DFT results

Crystal & Space group & Case & Theory & Remark & Result \\
\hline
ZrTa2Rh9 & P-3m1 & +1% uniaxial strain along [11-20] & HSE06 & - & density of states within about 0.4 eV of the Fermi energy 0.413 states/eV per atom; E_strained − E_unstrained 1.821 meV per atom; σ (uniaxial, tension positive) 4.048 GPa \\
ZrReSn₂S₈ & C2/m, no. 12 & - & HSE12s+SOC & - & density of states within about 0.4 eV of the Fermi energy 0.255 states/eV per atom \\
Ni₃IrCo₄ & C222, no. 21 & - & PBEsol & doubtful: it relaxed to a cell whose proportions differ from the given one's by over 8% & density of states within about 0.4 eV of the Fermi energy 1.268 states/eV per atom; spin polarisation near the Fermi level -42.00 %; Voigt–Reuss–Hill shear modulus 122.8 GPa; Hill-averaged Young's modulus 315.3 GPa; maximum phonon frequency at Γ (simulation cell) 281.2 1/cm; largest local magnetic moment (spin contribution) 1.769 μB \\
Mo₃Co & Pm3̄n, no. 223 & - & PBEsol & - & density of states within about 0.4 eV of the Fermi energy 1.130 states/eV per atom; spin polarisation near the Fermi level -16.00 %; largest local magnetic moment (spin contribution) 0.976 μB \\
Zr₈Fe₃Ni & P422, no. 89 & - & HSE06 & - & density of states within about 0.4 eV of the Fermi energy 0.636 states/eV per atom; maximum phonon frequency at Γ (simulation cell) 276.9 1/cm; energy of mixing ΔE_mix (reference states: Zr₂Ni and Zr₂Fe, both in space group I4/mcm) -3.991 meV per atom \\
Ni₅Sn & Cmmm, no. 65 & - & r2SCAN & doubtful: the cells may be in different spin or electronic states, so their differences needn't come from the stated change & density of states within about 0.4 eV of the Fermi energy 1.373 states/eV per atom \\
AlB2-type VB₂ & - & - & r2SCAN & - & density of states within about 0.4 eV of the Fermi energy 0.372 states/eV per atom; direction-averaged Drude plasma frequency 6.155 eV; Drude plasma frequency for light polarized in the basal plane 5.797 eV; intraband plasma frequency ω_p (E ∥ c) 6.814 eV; orientation-averaged ρλ product 7.249 10⁻¹⁶ Ω m²; ρλ perpendicular to the c-axis 7.959 10⁻¹⁶ Ω m² \\
Ti₃C₂Ge MAX phase & - & +1.6% biaxial strain in (0001), no Poisson relaxation & PBEsol & - & density of states within about 0.4 eV of the Fermi energy 0.324 states/eV per atom; E_strained − E_unstrained 8.741 meV per atom; mean biaxial stress (tension positive) 7.112 GPa \\